{"formula": "SnCl2F2", "sg": "P-1", "xc": "r2SCAN+rVV10", "electron mass (at 15° from [110]) [m_e]": 0.50, "electron mass (at 5° from the normal to the ab plane) [m_e]": 0.86, "electron mass (at 10° from [1−10]) [m_e]": 1.1}
{"formula": "thallium silver fluoride TlAg6F12", "sg": "No. 148", "xc": "r2SCAN meta-GGA", "electron mass (in the ab plane) [m_e]": 6.0, "electron mass (along c) [m_e]": 12}
{"formula": "cesium manganese oxide Cs3MnO4", "sg": "No. 44", "xc": "r2SCAN+U", "electron mass (along b) [m_e]": 7.1, "electron mass (along a) [m_e]": 8.4, "electron mass (along c) [m_e]": 15}
{"formula": "cesium thallium lead bromide CsTlPb2Br6", "sg": "No. 146", "xc": "r2SCAN+rVV10", "electron mass (in the ab plane) [m_e]": 0.81, "electron mass (along c) [m_e]": 1.0}